With PBEsol, we obtain for orthorhombic Ca₂IrRhZn₄ (Amm2) an average volume per atom of 18.1 Å3/atom.
With PBEsol, we obtain for trigonal Ag₂Al₇ (P-31m) (remark: doubtful) an electronic density of states near the Fermi level (within about 0.2 eV) of 0.310 states/eV per atom.
Calculations on a (1 1 0) slab of tetragonal AgAl (P4/mmm) (10.1 Å film) with SOGGA yield a work function Φ of 4.38 eV.
With HSE06, we obtain for a (1 0 0) slab of tetragonal Rb₂NiBr₅ (I4mm) (18.6 Å film) an E_surf of 0.10 J/m².
Calculations on a Zr atom occupying a Ca lattice site (ZrCa) in monoclinic Ca₄AlSn₃ (C2/c) (1 in 16) with PBEsol yield an electronic density of states near the Fermi level (within about 0.4 eV) of 0.396 states/eV per atom.
Calculations on the (10-10) surface of Mg3RhAg2 (P-3m1) (11.8 Å film) with HSE06 yield an electronic density of states near the Fermi level (within about 0.2 eV) of 0.307 states/eV per atom.
With HSE06, we obtain for CaLa2RhS5O (P1) an electronic density of states near the Fermi level (within about 0.4 eV) of 0.107 states/eV per atom.
Calculations on a (11-20) slab of hexagonal TaNbN₂ (P-6m2) (4.4 Å film) with vdW-DF-cx (remark: doubtful: it includes the strain energy of another functional's geometry) yield an E_surf of 3.65 J/m².
Calculations on cubic Mn₃Co (Pm-3m) with PBEsol (remark: doubtful) yield an a-axis length of 3.440 Å.
With r2SCAN, we obtain for Nb3S (Pm-3n) an electronic density of states near the Fermi level (within about 0.4 eV) of 0.509 states/eV per atom, a shear modulus (VRH average) of 79.38 GPa, a Young's modulus E in the Hill approximation of 206.3 GPa, a single-crystal elastic constant C11 of 279.7 GPa, a single-crystal elastic constant C12 of 117.7 GPa and a single-crystal elastic constant C44 of 78.31 GPa.
With r²SCAN+D3(BJ), we obtain for a sheet of In3Ga3S2Te4 (Cm) (2 layers) a conduction-band effective mass of 0.37 mₑ.
Calculations on a Mo atom occupying a Zr lattice site (MoZr) in tetragonal ZrNbRu₂ (P4/mmm) (1 in 8) with PBEsol yield an electronic density of states near the Fermi level (within about 0.4 eV) of 0.665 states/eV per atom.